Simulation summary

r²SCAN run on tetragonal ThPt2Se4 (space group #88) finished: shear modulus = 19 GPa, Young's modulus = 54 GPa
Eliashberg theory (on r2SCAN's linear response, with PBEsol's spin-orbit correction) run on cubic BiLa3O (space group #221) finished: coherence length without defects in r2SCAN, with any correction for spin-orbit coupling = 31 nm, product of λ and the phonons' mean square energy = 250 meV², logarithmic mean energy of the phonons that couple in r2SCAN, with any correction for spin-orbit coupling = 8.7 meV
r2SCAN+D4 run on delafossite GaCuO2 finished: energy of formation = -1.54 eV/atom
r2SCAN+rVV10 run on tetragonal PtPdIr (space group #129) finished: width of the hyperbolic range of photon energy = 0.00 eV, chroma C* = 3, lightness L* = 90, redness a* = 1, yellowness b* = 3, least plasma energy over polarisations = 5.64 eV
DD-r2SCANH run on monoclinic Al2Be2O5 (space group #8) finished: excess of the least direct gap over the band gap by DD-r2SCANH = 0.10 eV
r²SCAN run on tetragonal Ta2HfTeO10 (space group #119), (1 0 2) slab (remark: may be polar) finished: surface energy = 1.26 J/m2
r²SCAN run on rhombohedral Ti3Sc5N8 (space group #166) finished: volume = 10.5 Å³/atom
r²SCAN run on orthorhombic MgB2C (space group #63), (1 0 1) slab finished: surface energy = 1.48 J/m2